Computed values

Compound; Case; Theory; Remark; Reactant Ead (negative for exothermic adsorption) [eV]; Overall reaction energy at the most favourable site found (isolated reactants → isolated products) [eV]
hydroxylated α-cristobalite SiO2(101) (single silanols, 4.9 OH/nm²); "reaction O-SiH2(NEt2)* + H2O2 → O-SiH2(OOH)* + HNEt2 (co-reactant's ligand exchange; following O-H* + SiH2(NEt2)2 → O-SiH2(NEt2)* + HNEt2; the grafted Si is bonded to one O of the surface), cell area 1.63 nm²"; rev-vdW-DF2//r2SCAN+rVV10; not checked against measurements; -0.58; -0.35